Calculated properties

Formula & Symmetry & Case & Theory & Surface energy σ [J/m^2] \\
\hline
(112̄0)-oriented wurtzite beryllium telluride surface & - & 12.0 Å film & SevenNet-0 (machine-learned potential) & 0.39 \\
VMoN2 & P-3m1 & (10-10) surface, 7.2 Å film & r²SCAN & 2.34 \\
(112̄0)-oriented delta-SnAu surface & - & 4.3 Å film & LDA & 0.76 \\
(010)-oriented AlGa₂In₂P₅ surface & Imm2 & 7.9 Å film & PET-OMat-S (machine-learned potential) & 0.68 \\